We ran r²SCAN molecular dynamics on one impact of a neutral 35 eV Ar atom on Cl:Si₀.₅Ge₀.₅(100)-2×1 with one terminal Cl on each of the two atoms of every dimer (normally incident, offset 0.1 Å from the centre of the widest interatomic gap at the top, straight-line path 1.85 Å from one Ge 1.2 Å below the top and 0.23 Å from a second Ge 2.5 Å below the top, Ts = 0 K, depth positive into the host from its highest atom, negative above) (remark: one trajectory, not a mean) and found that its slab kinetic energy at 31.3 fs is 0.18 eV, its slab kinetic energy at 36.4 fs is 0.21 eV, its slab kinetic energy at 48.8 fs is 6.00 eV, its slab kinetic energy at 51.6 fs is 13.95 eV, its slab kinetic energy at 108.8 fs is 11.22 eV and its slab kinetic energy at 180.2 fs is 3.45 eV.
We ran r²SCAN molecular dynamics on one impact of a neutral 25 eV Ar atom on TiN(111), with a full layer of NH in the places of the next N (incident along the normal, on a line that passes 1.44 Å from H 1.0 Å above the top and 1.54 Å from H 1.0 Å above the top, slab at 0 K, depths below the host's highest atom, negative above it) (remark: one trajectory, not a mean) and found that its slab kinetic energy at 65.3 fs is 5.58 eV, its slab kinetic energy at 107.3 fs is 6.95 eV, its slab kinetic energy at 123.8 fs is 10.13 eV, its slab kinetic energy at 138.8 fs is 11.65 eV, its slab kinetic energy at 168.3 fs is 9.78 eV and its slab kinetic energy at 208.8 fs is 7.10 eV.
When one impact of a neutral 25 eV Ar atom on Cl-terminated Si(100)-(2×1) with 3.4 Cl per nm² replaced by F (θi = 0°, b = 1.55 Å from F at +1.5 Å and 1.89 Å from Si at 0 Å relative to the top, T_slab = 0 K, depth positive below the host's top atom and negative above) is calculated with r²SCAN molecular dynamics (remark: one trajectory, not a mean), the slab kinetic energy at 1.2 fs is 0.00 eV, the slab kinetic energy at 7.1 fs is 0.00 eV, the slab kinetic energy at 13 fs is 0.01 eV, the slab kinetic energy at 19 fs is 0.20 eV, the slab kinetic energy at 25.2 fs is 1.63 eV and the slab kinetic energy at 31.8 fs is 3.63 eV.
When one impact of a neutral 35 eV Ar atom on Cl-covered GaN(0001), θ = 0.75 per top Ga atom (along the surface normal, aimed 0.1 Å off the outermost atom (Cl), line of flight 0.13 Å from Cl located 2.1 Å above the top and 0.40 Å from Ga at the top, substrate at 0 K, depths positive below the host's highest atom, negative above) is calculated with r²SCAN molecular dynamics (remark: one trajectory, not a mean), the slab kinetic energy at 51.2 fs is 21.57 eV, the slab kinetic energy at 70.5 fs is 16.78 eV, the slab kinetic energy at 91.2 fs is 14.47 eV, the slab kinetic energy at 110.8 fs is 10.27 eV, the slab kinetic energy at 130.5 fs is 9.83 eV and the slab kinetic energy at 171.7 fs is 11.98 eV.
When one impact of a neutral 50 eV Ar atom on clean β-Si₃N₄ (0001) surface after reconstruction (projectile launched perpendicular to the surface, aimed to miss nitrogen 0.5 Å deep by 0.67 Å and silicon 0.9 Å deep by 1.64 Å, 0 K substrate, depths taken from the highest host atom, negative above it) is calculated with r²SCAN molecular dynamics (remark: one trajectory, not a mean), the slab kinetic energy at 494.5 fs is 4.10 eV.
When one impact of a neutral 5 eV O atom on reconstructed amorphous SiO₂ with F (projectile launched perpendicular to the surface, aimed to miss fluorine 1.4 Å deep by 0.56 Å and silicon 2.3 Å deep by 0.92 Å, 0 K substrate, depths taken from the highest host atom, negative above it) is calculated with r²SCAN molecular dynamics (remark: the total energy wasn't well conserved; one trajectory, not a mean; a learned potential made the glass), the slab kinetic energy at 1.2 fs is 0.00 eV, the slab kinetic energy at 9.3 fs is 0.00 eV, the slab kinetic energy at 17.8 fs is 0.14 eV, the slab kinetic energy at 32.7 fs is 1.60 eV, the slab kinetic energy at 47.7 fs is 1.61 eV and the slab kinetic energy at 64 fs is 0.99 eV.
When one impact of a neutral 25 eV Xe atom on pristine Cu(111) (normally incident, aimed 0.71 Å from one top-layer Cu atom and 1.90 Å from another, substrate temperature 0 K, depths relative to the highest substrate atom, negative above it) is calculated with r²SCAN molecular dynamics (remark: one trajectory, not a mean), the slab kinetic energy at 60 fs is 11.06 eV, the slab kinetic energy at 100.9 fs is 9.99 eV, the slab kinetic energy at 230.2 fs is 6.33 eV, the slab kinetic energy at 334.4 fs is 7.06 eV, the slab kinetic energy at 391.3 fs is 5.76 eV and the slab kinetic energy at 478.9 fs is 4.22 eV.
We ran r²SCAN molecular dynamics on one impact of a neutral 5 eV H atom on bare W(110) (incident along the normal, on a line that passes 0.87 Å from W at the top and 0.84 Å from W 2.1 Å below the top, slab at 0 K, depths below the host's highest atom, negative above it) (remark: one trajectory, not a mean; leaves out the loss to the electrons, which may be larger) and found that its slab kinetic energy at 9.5 fs is 0.05 eV, its slab kinetic energy at 11.5 fs is 0.08 eV, its slab kinetic energy at 16.7 fs is 0.12 eV, its slab kinetic energy at 21.9 fs is 0.11 eV, its slab kinetic energy at 29.7 fs is 0.10 eV and its slab kinetic energy at 35.8 fs is 0.09 eV.